Calculated properties

compound	space group	case	theory	remark	result
β-Ga2O3	C2/m	Hg on Ga's site, charge +1, spin 1, on the Ga site with 6 O at a mean 2.00 Å, about Cs symmetry, nucleus: Ga with 4 O at 1.82 to 1.86 Å, 3.39 Å from the atom with the most spin, mean of 2 alike	r2SCAN on HSE06 geometries	-	CQ(⁶⁹Ga) 14.7 MHz; spin-up minus spin-down electron count in the atom's Voronoi cell 0.000 electrons
polar orthorhombic ZrO2 (space group Pca2_1) with 6.25% of the cations replaced by Al and 3.12% of the anions replaced by H	-	fully relaxed, one Zr30Al2O62H2 special quasirandom structure (SQS), single-domain, x_1 along the long axis and x_3 along P, with P referenced to fluorite	DFT (LDA)	not checked against measurements	stiffness tensor element c44 85 GPa; stiffness tensor element c55 78 GPa; stiffness tensor element c66 118 GPa
CuAl2	I4/mcm	Ti-N pair (Ti on Al's site and interstitial N), θ phase structure, 96-site supercell, 3.74 Å apart, sharing 1 host neighbour, N beside 4 Al	DFT-r2SCAN	-	change in total relaxation volume on association of the two defects 1.8 Å3; greatest distance moved by a host atom 0.62 Å; Ti Bader charge 1.09 e; shortest Ti-Al interatomic distance 2.65 Å; off-center displacement of Ti 0.66 Å; N Bader charge -2.42 e
ordered Hf0.5Zr0.5O2	Pc	Si–H defect pair (Si_Hf–H_i), polar orthorhombic phase, Hf and Zr in alternate (001) planes, charge 0, spin 1/2, about C1 symmetry, nucleus: O with 1 Si at 1.66 Å and 2 Zr at 2.10 to 2.28 Å, 1.66 Å from the atom with the most spin	DFT-HSE06	this charge is never the stable one	Np↑ − Np↓ in the atom's PAW sphere 0.040 electrons
AbC BaC-stacked SnSSe on SnS2, with SnSSe ordered S-Sn-Se from the bottom	-	site letters run upward, cations lowercase and anions uppercase, layers constrained to equal in-plane lattice constants	DFT (LDA)	not checked against measurements	computed bandgap energy 0.73 eV
reaction Rh(EtCp)(chd)* → Rh(chd)* + (EtCp)* on Rh(211) precovered with 11.2 H per nm²	-	1.78 nm² cell, chd: 1,3-cyclohexadiene	harmonic transition-state theory on RPBE//rev-vdW-DF2	the saddle has no imaginary mode on a rigid slab; an earlier saddle may be higher; may be too fast, as any rise to the separated fragments isn't counted; the reactant is unbound in this method, so this means little	log10 of the forward rate coefficient in s⁻¹ at 200 °C 10.9; log10 of the forward rate coefficient in s⁻¹ at 300 °C 11.3; log10 of the forward rate coefficient in s⁻¹ at 400 °C 11.6
alpha-quartz O2Si	-	Hf–Mg defect pair (HfSi–MgSi), charge -1, spin 1/2, about C1 symmetry, nucleus: Hf with 5 O at 1.92 to 2.39 Å, part of the defect, 2.01 Å from the atom with the most spin	PBEsol on HSE06 geometries	HSE06, which gave the structure, may spread the hole too far; the isotropic part lacks core polarization	¹⁷⁷Hf Fermi contact hyperfine interaction -14.0 MHz; ¹⁷⁷Hf anisotropic hyperfine parameter b (A∥ = a + 2b) 5.83 MHz
bare monoclinic-phase HfO2 (-111) substrate	-	As atom (bonded to 3 H, and to Hf of the surface) of intact adsorbed AsH3, surface concentration Γ = 0.76 nm⁻²	r2SCAN ΔSCF on r2SCAN+rVV10 geometries	not checked against measurements	XPS chemical shift of As 3d5/2 vs. As bonded to 3 H in AsH3(g) -0.40 eV; As 3d5/2 initial-state shift vs. As bound to 3 H in AsH3(g) 1.07 eV; screening term in ΔEB(As 3d5/2) relative to As bound to 3 H in AsH3(g) -1.47 eV
missing O atom with F added, near the boundary of amorphous SiO2 on amorphous InGaZnO4	-	5.6 Å into the a-SiO2 from interface 1	DFT-HSE06	one site in one model; a lower state of another sort isn't counted; not checked against measurements	energy released on binding a free F atom, with the Fermi level at the valence-band maximum of amorphous InGaZnO4 3.47 eV; binding energy Eb referenced to an isolated F atom, positive for a bound state, for the Fermi level at the middle of the amorphous InGaZnO4 band gap 4.79 eV; energy required to remove the F atom to a free atom, with the Fermi level at the CBM of amorphous InGaZnO4 6.10 eV
adsorbate-free Ru(0001)	-	surface Ru atom (bonded to 9 Ru, and to Hf of the adsorbate; 0.1 Å below the adsorbate-free surface's top heavy atom) beside intact adsorbed Hf(OiPr)4, surface concentration Γ = 0.63 nm⁻²	r2SCAN ΔSCF on r2SCAN+rVV10 geometries	its lab check passed, but had no case like this	Ru 3d5/2 binding energy (referenced to the Fermi level, calibrated to one measured line) 279.48 eV; Ru 3d5/2 CLS relative to the substrate component -0.52 eV; initial-state contribution to the substrate-referenced ruthenium 3d5/2 binding-energy shift -0.57 eV; final-state contribution to the Ru 3d5/2 core-level shift relative to the substrate peak 0.05 eV
Ba:Hf0.5Zr0.5O2 in the antipolar Pbca phase, 3.12 cation% Ba, with compensating V_O on 1.56% of O sites	-	lattice-matched to the polar phase's (111) plane under -1% biaxial strain, own minimum-energy orientation, cation disorder from a single Zr16Hf15BaO63 SQS	HSE06 on r2SCAN+rVV10 geometries	not checked against measurements	total energy relative to the ferroelectric orthorhombic (Pca2_1) film -18.6 meV per formula unit
rutile TiO2 with 1 Ti replaced by In and 1 O by Cl in a supercell of 16 formula units	-	most stable ordering identified (Cm), optimized at zero stress, undistorted rutile axes labeled so that a ≤ b	DFT-PBEsol	not checked against measurements; the rutile cell can't hold a distortion that may lower it; the cell is polar, so this may be a frozen ferroelectric's response; undoped rutile TiO2 comes out much too soft; includes local shifts around the defects	P_ion (formal charges) 7.5 μC/cm²
subsurface interstitial S under the Pd(100) surface	-	1.6 S atoms/nm², most stable site up to 2.15 Å deep	BEEF-vdW on rescaled rev-vdW-DF2 geometries	the same calculation in rev-vdW-DF2 missed its lab check on pure metals; a host atom moved far off its site	absorption energy E_abs (S from gaseous H2S minus H2, negative values exothermic) -0.24 eV; energy relative to adsorbed S 1.82 eV
a-Ta2O5 with OH coverage of 4.7 nm⁻²	-	N atom (in C4H13N2OTi; bonded to 2 C and Ti) of the adsorbed product of the step O-Ti(NMe2)3* + H2O → O-Ti(NMe2)2(OH)* + HNMe2 (earlier: Ti(NMe2)4 binds at O-H and loses NMe2 as HNMe2), surface concentration Γ = 0.79 nm⁻²	HSE06 ΔSCF on r2SCAN+rVV10 geometries	its lab check passed, but had no case like this; one small patch, and a learned potential made the glass; the surface is metastable, as it has a lower form; the product may have lower forms	N 1s binding energy (referenced to the vacuum level of the adsorbate-free surface, calibrated to one measured line) 402.92 eV
bulk zinc blende (F-43m) GaN	-	-	PBEsol on r2SCAN+rVV10 geometries	not checked against measurements	energy relative to bulk wurtzite (P63mc) 11.9 meV per cation
MgF2(110) surface	-	ligand transfer F* + SiCl3(CH3) → Cl* + SiFCl2(CH3), which hands Cl to a top Mg atom (originally bonded to 5 F), surface area of 1.58 nm² per cell	HSE06-D3(BJ)//r2SCAN+rVV10	r2SCAN+rVV10 missed its lab check on barriers	barrier height measured from the adsorbed state 0.84 eV; ETS − E_separated reactants -0.17 eV; reverse reaction barrier with the products still adsorbed 0.58 eV
CoSi2	Fm-3m	Y on Si's site, rich limits set by the pure elements or spontaneous vacancies, ignoring other compounds	PBEsol on r2SCAN geometries	not checked against measurements	Y impurity formation energy in the Co-rich limit, referenced to bulk Y 1.27 eV; Y impurity formation energy in the Si-rich limit, referenced to bulk Y 2.13 eV
alpha-Al2O3	R-3c	Mg on Al's site next to a vacancy of Al, in its lowest form at each charge	DFT-r2SCAN	the pair may not be bound; the supercell may bias an open shell's anisotropy; not checked against measurements	∂E^f/∂ε_biax, (001) plane, tensile ε > 0, q = -2, EF = VBM -309 meV/%; lowest slope of formation energy vs. tensile strain among defect orientations, uniaxial stress along [100], charge -2, Fermi level at the valence band maximum -129 meV/%; upper limit over orientations of the formation energy vs. tensile strain slope, uniaxial stress along [100], charge -2, Fermi energy at the valence band edge -85 meV/%
Si-I	-	Ge–Se defect pair (GeSi–SeSi), charge +1, spin 1/2, about C3v symmetry, nucleus: Si with 4 Si at 2.35 to 2.36 Å, 7.93 Å from the atom with the most spin, mean of 3 alike	PBEsol on HSE06 geometries	probably depends on the cell's size	spin-up minus spin-down electron count in the atom's Voronoi cell 0.009 electrons
gas-phase MoO(CH3)2Cl2···Al(CH3)3 adduct formed prior to ligand exchange to MoO(CH3)3Cl and Al(CH3)2Cl	-	spin singlet	ωB97X-D3(BJ)	-	Al–Cl distance (bond formed in the reaction) 2.59 Å; MBO(Al–Cl) for the bond formed during the reaction 0.26
gaseous SnH2(CO)	-	name: carbonyldihydridotin	binary-encounter-Bethe (BEB) theory on G0W0 levels//ωB97X-D3(BJ)	this method missed its lab check	σ_max (total electron-impact ionization) 8.44 Å²
bare bixbyite In2O3(111)	-	recoil ejection of O from the surface, PKA: O with 4 O–In bonds to the surface, depth from topmost atom: 1.36 Å, direction: outward normal, cell: 1.78 nm², temperature: 0 K	r2SCAN+rVV10 on r2SCAN geometries	not checked against measurements	unrelaxed binding energy of O (cost of removal as a neutral atom, all atoms fixed) 6.55 eV
the reaction O3* → O2* + O* on Ir(111) precovered with 1.9 hfac per nm²	-	1.61 nm² cell, hfac: hexafluoroacetylacetonate	harmonic transition-state theory on optB88-vdW//rev-vdW-DF2	the same calculation in rev-vdW-DF2 missed its lab check on clean surfaces' barriers; the layer rearranges into a higher form than its reference, and a lower one may exist; an adsorbed state may be short-lived; it may split as it lands; no saddle, as the path falls straight to the products	log10 of the forward rate coefficient in s⁻¹ at 200 °C 12.5; log10 of the forward rate coefficient in s⁻¹ at 300 °C 12.4; log10 of the forward rate coefficient in s⁻¹ at 400 °C 12.3
fivefold site of ScF3(100)	-	reaction Sc(C2H5)2* + F* + Zn(C2H5)2(g) → Sc(C2H5)3* + ZnF(C2H5)(g) at a top Sc atom (originally bonded to 5 F), surface area of 1.62 nm² per cell	HSE06-D3(BJ)//r2SCAN+rVV10	not checked against measurements; includes a rearrangement of the surface	energy change on ligand uptake 1.97 eV